{"formula": "RbPtCrF6", "sg": "F-43m", "xc": "r2SCAN+U fit to orders, Monte Carlo", "Curie temperature TC by total-energy mapping [K]": 213}
{"formula": "FeCrO3", "sg": "R-3", "case": "transition: Curie", "xc": "r2SCAN+U fit to orders, Monte Carlo", "Curie temperature TC by total-energy mapping [K]": 430}
{"formula": "NiMnF6", "sg": "R-3", "case": "transition: Curie", "xc": "r2SCAN+U fit to orders, Monte Carlo", "Curie temperature TC by total-energy mapping [K]": 45, "observed": "Curie temperature = 39 K (ordered VF3 type)"}
{"formula": "Li2CoMn3O8", "sg": "R3m", "case": "transition: Curie", "xc": "r2SCAN fit to orders, Monte Carlo", "Curie temperature TC by total-energy mapping [K]": 190, "observed": "LiCo0.5Mn1.5O4 (alloy, spinel): Curie temperature = 50 K"}
{"formula": "iron trifluoride (FeF3)", "sg": "R32", "case": "transition: Curie", "xc": "r2SCAN+U fit to orders, Monte Carlo", "Curie temperature TC by total-energy mapping [K]": 365}
{"formula": "Mn2TeO6", "sg": "P2_12_12", "case": "transition: Curie", "xc": "r2SCAN+U fit to orders, Monte Carlo", "Curie temperature TC by total-energy mapping [K]": 243}